Crystal, Space group, Method, Theoretical energy band gap [eV]
YScGaN3, Imm2, DFT-PBE, 0.91